Calculated properties

Calculations on Ir7Mg4Sb6 (Im-3m) with r²SCAN yield a mean Bader charge (Mg) of 1.66 e, a mean Bader charge (Ir) of -1.11 e and a mean Bader charge (Sb) of 0.19 e.

Calculations on K3CuP2S7 (P21/c) with r2SCAN+rVV10 yield a mean Bader charge (K) of 0.84 e, a mean Bader charge (Cu) of 0.49 e, a mean Bader charge (P) of 1.55 e and a mean Bader charge (S) of -0.87 e.

With r2SCAN+rVV10, we obtain for CsRb3K2Bi2 (P3m1) a mean Bader charge (Cs) of 0.60 e, a mean Bader charge (Rb) of 0.67 e, a mean Bader charge (K) of 0.69 e and a mean Bader charge (Bi) of -1.99 e.

With r²SCAN, we obtain for Ga4Pd3RhSr2 (P-4m2) a mean Bader charge (Sr) of 1.41 e, a mean Bader charge (Rh) of -0.78 e, a mean Bader charge (Pd) of -0.94 e and a mean Bader charge (Ga) of 0.20 e.

With r2SCAN+rVV10, we obtain for C10H20CuN2O6 (P21/c) a mean Bader charge (N) of -1.13 e, a mean Bader charge (H) of 0.17 e, a mean Bader charge (Cu) of 1.17 e, a mean Bader charge (C) of 0.51 e and a mean Bader charge (O) of -1.24 e.

Calculations on HgKNaSe2 (P2/c) with r2SCAN+rVV10 yield a mean Bader charge (K) of 0.83 e, a mean Bader charge (Na) of 0.83 e, a mean Bader charge (Hg) of 0.16 e and a mean Bader charge (Se) of -0.91 e.

With r²SCAN, we obtain for MgRhPdSn (F-43m) a mean Bader charge (Mg) of 1.62 e, a mean Bader charge (Rh) of -1.13 e, a mean Bader charge (Pd) of -0.91 e and a mean Bader charge (Sn) of 0.43 e.

With r²SCAN, we obtain for Ga2Ti3V (Cmmm) a mean Bader charge (Ti) of 0.94 e, a mean Bader charge (V) of -0.05 e and a mean Bader charge (Ga) of -1.39 e.

With r2SCAN+rVV10, we obtain for RbSnTe3Y (P21/m) a mean Bader charge (Rb) of 0.80 e, a mean Bader charge (Y) of 1.87 e, a mean Bader charge (Sn) of 0.49 e and a mean Bader charge (Te) of -1.05 e.

With r²SCAN, we obtain for PuRh3B2 (P6/mmm) a mean Bader charge (Pu) of 1.21 e, a mean Bader charge (Rh) of -0.36 e and a mean Bader charge (B) of -0.06 e.

With r2SCAN+U, we obtain for CeIn3Br6 (P21/c) a mean Bader charge (Ce) of 1.98 e, a mean Bader charge (In) of 0.76 e and a mean Bader charge (Br) of -0.71 e.

Calculations on CEr5Si3 (P63/mcm) with r²SCAN yield a mean Bader charge (Er) of 1.55 e, a mean Bader charge (Si) of -1.91 e and a mean Bader charge (C) of -2.03 e.

Calculations on cubic CuO4Rh2 with r2SCAN+U yield a mean Bader charge (Cu) of 0.92 e, a mean Bader charge (Rh) of 1.44 e and a mean Bader charge (O) of -0.95 e.

Calculations on C16H13N3O2 (P-1) with r2SCAN+rVV10 yield a mean Bader charge (C) of 0.14 e, a mean Bader charge (H) of 0.07 e, a mean Bader charge (O) of -0.49 e and a mean Bader charge (N) of -0.70 e.

With r²SCAN, we obtain for BaZr2S4 (Cmcm) a mean Bader charge (Ba) of 1.46 e, a mean Bader charge (Zr) of 1.94 e and a mean Bader charge (S) of -1.33 e.

With r²SCAN, we obtain for ZnAlCr4S8 (F-43m) a mean Bader charge (Zn) of 0.96 e, a mean Bader charge (Al) of 2.32 e, a mean Bader charge (Cr) of 1.39 e and a mean Bader charge (S) of -1.11 e.